Computed values

HISS run on Mg in place of Ga with additional H near the interface of amorphous SiO2 atop amorphous InGaZnO4 in model 2, 3.9 Å deep in a-InGaZnO4, measured from interface 1 (remark: one site in one model; not checked against measurements) finished: passivation reaction energy (negative if exothermic) exchanging atoms with H2 molecules (Fermi level at mid-gap of amorphous InGaZnO4) = -2.23 eV
DFT (r2SCAN) run on H-decorated O vacancy near the interface of amorphous Al2O3 on amorphous InGa3Zn2O8, 0.8 Å deep in a-InGa3Zn2O8, measured from interface 2 (remark: one site in one model; a lower structure may be missing; the passivant doesn't stay bonded at the defect; includes a wider rearrangement of the stack; not checked against measurements) finished: passivation reaction energy (negative if exothermic) exchanging atoms with H2 molecules (Fermi level at mid-gap of amorphous InGa3Zn2O8) = -1.51 eV
DFT (r2SCAN) run on Si dangling bond (backed by three O) with added H near the interface of SiO2 on Si(001) (model 3), 3.6 Å deep in a-SiO2, measured from interface 2 (remark: one site in one model; a lower structure may be missing; the same calculation in HSE06 missed its lab check) finished: passivation reaction energy (negative if exothermic) exchanging atoms with H2 molecules (Fermi level at mid-gap of Si) = -1.88 eV
hybrid DFT (HSE06) run on an O vacancy with added H near the interface of amorphous HfO2 on amorphous In3GaZn2O8, 0.8 Å into the amorphous HfO2 from interface 1 (remark: one site in one model; the defect moves or rebonds away from this site; a lower structure may be missing; the passivant doesn't stay bonded at the defect; not checked against measurements) finished: passivation reaction energy (negative if exothermic) exchanging atoms with H2 molecules (Fermi level at mid-gap of amorphous In3GaZn2O8) = -1.08 eV
hybrid DFT (HSE06) run on O vacancy decorated with 2 H atoms near the amorphous Al2O3/amorphous InGaZnO4 interface, 1.2 Å deep in a-Al2O3, measured from interface 1 (remark: one site in one model; includes a wider rearrangement of the stack; a lower structure may be missing; the passivant doesn't stay bonded at the defect; an unsure charge correction; not checked against measurements) finished: passivation reaction energy (negative if exothermic) exchanging atoms with H2 molecules (Fermi level at mid-gap of amorphous InGaZnO4) = -2.75 eV